Simulation summary

| Compound | Space group | Case | Functional | Theoretical min. direct gap [eV] | experimental value |
|---|---|---|---|---|---|
| trigonal mercury(II) selenide | P3_221, trigonal | -0.75% [1-100] uniaxial strain | SCAN0 | 2.932 | unstrained HgSe (F-43m): band gap 0.0 eV (zero-gap material) |
| double perovskite strontium aluminum tantalate | Fm-3m, cubic | pressure: 5 GPa | HLE17 | 3.901 | - |